a Si dangling bond (backed by two Si and one O) with added H near the interface of SiO2 on Si(001) (model 3), 0.8 Å into the Si from interface 2
functional: HISS
remark: one site in one model; a lower structure may be missing; the same calculation in HSE06 missed its lab check
passivation energy relative to H$_{2}$ molecules (negative if exothermic) with the Fermi level at Si midgap: -1.14 eV

N dangling bond (backed by two Al and one Ga) with added H near the interface of SiO2 on the polar faces of Al0.25Ga0.75N, 1.0 Å from the SiO$_{2}$/N-face Al$_{0.25}$Ga$_{0.75}$N(000$\bar{1}$) interface (interface 2), on the Al$_{0.25}$Ga$_{0.75}$N side
functional: DFT-r2SCAN
remark: one site in one model; a lower structure may be missing; not checked against measurements
energy of reaction for passivation, with the atomic chemical potential fixed by H$_{2}$ molecules and E$_{F}$ at the centre of the Al$_{0.25}$Ga$_{0.75}$N band gap (negative if energy is released): -2.25 eV

W substituting for Ga together with added H near the amorphous SiO$_{2}$/amorphous InGaZnO$_{4}$ interface (structural model 2), d$_{int}$ = 4.0 Å (in a-InGaZnO$_{4}$, from interface #1)
functional: DFT-HSE06
remark: one site in one model; includes a wider rearrangement of the stack; an unsure charge correction; not checked against measurements
DFT reaction energy of passivation against H$_{2}$ molecules, E$_{F}$ at mid-gap in amorphous InGaZnO$_{4}$ (negative values exothermic): -1.13 eV

V_O–2H complex near the interface of a-Al$_{2}$O$_{3}$ on a-InGaZn$_{4}$O$_{7}$, d$_{int}$ = 1.0 Å (in a-InGaZn$_{4}$O$_{7}$, from interface #1)
functional: DFT-r2SCAN
remark: one site in one model; a lower structure may be missing; the passivant doesn't stay bonded at the defect; not checked against measurements
DFT reaction energy of passivation against H$_{2}$ molecules, E$_{F}$ at mid-gap in amorphous InGaZn$_{4}$O$_{7}$ (negative values exothermic): -2.04 eV

Sn on In's site with added H near the interface of amorphous Al2O3 on bixbyite In2O3(001), 6.6 Å into the bixbyite In2O3 from interface 1
functional: DFT-r2SCAN
remark: one site in one model; not checked against measurements
reaction energy ΔE for passivation with a reservoir of H$_{2}$ molecules and the Fermi level in the middle of the bixbyite In$_{2}$O$_{3}$ band gap (exothermic if ΔE < 0): -0.69 eV

H-decorated O vacancy near the interface of amorphous Al$_{2}$O$_{3}$ on amorphous InGa$_{3}$Zn$_{2}$O$_{8}$, d$_{int}$ = 1.1 Å (in a-InGa$_{3}$Zn$_{2}$O$_{8}$, from interface #1)
functional: DFT-r2SCAN
remark: one site in one model; a lower structure may be missing; the passivant doesn't stay bonded at the defect; includes a wider rearrangement of the stack; an unsure charge correction; not checked against measurements
DFT reaction energy of passivation against H$_{2}$ molecules, E$_{F}$ at mid-gap in amorphous InGa$_{3}$Zn$_{2}$O$_{8}$ (negative values exothermic): -1.70 eV

Si dangling bond (backed by two Ge and one O) with added H near the interface of HfO2/SiO2 on Si0.75Ge0.25(001) strained to Si, 0.4 Å deep in Si$_{0.75}$Ge$_{0.25}$ from interface 4, the bottom (001) face of Si$_{0.75}$Ge$_{0.25}$ in contact with SiO$_{2}$
functional: DFT-r2SCAN
remark: one site in one model; a lower structure may be missing; the same calculation in HSE06 missed its lab check
energy of reaction for passivation, with the atomic chemical potential fixed by H$_{2}$ molecules and E$_{F}$ at the centre of the Si$_{0.75}$Ge$_{0.25}$ band gap (negative if energy is released): -1.33 eV

Sn on In's site with added H near the interface of amorphous HfO2 on amorphous In3GaZn2O8, 3.1 Å into the amorphous In3GaZn2O8 from interface 1
functional: HISS
remark: one site in one model; not checked against measurements
DFT reaction energy of passivation against H$_{2}$ molecules, E$_{F}$ at mid-gap in amorphous In$_{3}$GaZn$_{2}$O$_{8}$ (negative values exothermic): -1.49 eV

an O vacancy with added H near the interface of amorphous Al2O3 on amorphous InGaZnO4, 1.5 Å into the amorphous InGaZnO4 from interface 1
functional: HISS
remark: one site in one model; a nearby site is lower; a lower state of another sort isn't counted; a lower structure may be missing; the passivant doesn't stay bonded at the defect; not checked against measurements
DFT reaction energy of passivation against H$_{2}$ molecules, E$_{F}$ at mid-gap in amorphous InGaZnO$_{4}$ (negative values exothermic): -2.36 eV

W_Ga with added H near the a-HfO$_{2}$/a-InGa$_{3}$Zn$_{2}$O$_{8}$ interface, d$_{int}$ = 5.8 Å (in a-InGa$_{3}$Zn$_{2}$O$_{8}$, from interface #1)
functional: HISS
remark: one site in one model; includes a wider rearrangement of the stack; not checked against measurements
DFT reaction energy of passivation against H$_{2}$ molecules, E$_{F}$ at mid-gap in amorphous InGa$_{3}$Zn$_{2}$O$_{8}$ (negative values exothermic): -1.78 eV

Si dangling bond (backed by three O) with added H near the interface of nitrided SiO2 on Si0.75Ge0.25(110) strained to Si, d$_{int}$ = 6.1 Å (in a-SiO$_{2}$, from interface #1)
functional: DFT-HSE06
remark: one site in one model; a lower structure may be missing; this method missed its lab check
energy of reaction for passivation, with the atomic chemical potential fixed by H$_{2}$ molecules and E$_{F}$ at the centre of the Si$_{0.75}$Ge$_{0.25}$ band gap (negative if energy is released): -1.94 eV

an N dangling bond (backed by three Ga) with added H near the interface of Al2O3 on GaN(0001), 1.3 Å into the GaN from interface 2, the N face, (000-1), of GaN against Al2O3
functional: DFT-HSE06
remark: one site in one model; a lower structure may be missing; not checked against measurements
energy of reaction for passivation, with the atomic chemical potential fixed by H$_{2}$ molecules and E$_{F}$ at the centre of the GaN band gap (negative if energy is released): -2.30 eV

Hf on In's site with added H near the interface of amorphous HfO2 on amorphous In2O3, 3.0 Å into the amorphous In2O3 from interface 1
functional: HISS
remark: one site in one model; includes a wider rearrangement of the stack; not checked against measurements
DFT reaction energy of passivation against H$_{2}$ molecules, E$_{F}$ at mid-gap in amorphous In$_{2}$O$_{3}$ (negative values exothermic): -2.72 eV

an O vacancy with added H near the interface of amorphous HfO2 on amorphous InGaZn4O7, 6.7 Å into the amorphous InGaZn4O7 from interface 1
functional: DFT-r2SCAN
remark: one site in one model; a lower structure may be missing; the passivant doesn't stay bonded at the defect; includes a wider rearrangement of the stack; its depth differs with its charge; not checked against measurements
DFT reaction energy of passivation against H$_{2}$ molecules, E$_{F}$ at mid-gap in amorphous InGaZn$_{4}$O$_{7}$ (negative values exothermic): -1.16 eV

a Ge dangling bond (backed by two Si and one Ge) with added H near the interface of SiO2 on relaxed Si0.25Ge0.75(001), 0.9 Å into the Si0.25Ge0.75 from interface 1
functional: DFT-HSE06
remark: one site in one model; a lower structure may be missing; this method missed its lab check
energy of reaction for passivation, with the atomic chemical potential fixed by H$_{2}$ molecules and E$_{F}$ at the centre of the Si$_{0.25}$Ge$_{0.75}$ band gap (negative if energy is released): -0.79 eV

Si vacancy with added 2 H near the interface of Si3N4 on Si(001), d$_{int}$ = 3.8 Å (in Si, from interface #1)
functional: DFT-r2SCAN
remark: one site in one model; the defect moves or rebonds away from this site; includes a wider rearrangement of the stack; the carrier is trapped on other atoms nearby; not checked against measurements
passivation energy relative to H$_{2}$ molecules (negative if exothermic) with the Fermi level at Si midgap: -1.07 eV

Sn_In with added H near the a-Al$_{2}$O$_{3}$/a-In$_{3}$GaZn$_{2}$O$_{8}$ interface, d$_{int}$ = 0.0 Å (in a-Al$_{2}$O$_{3}$, from interface #1)
functional: DFT-HSE06
remark: one site in one model; not checked against measurements
DFT reaction energy of passivation against H$_{2}$ molecules, E$_{F}$ at mid-gap in amorphous In$_{3}$GaZn$_{2}$O$_{8}$ (negative values exothermic): -1.76 eV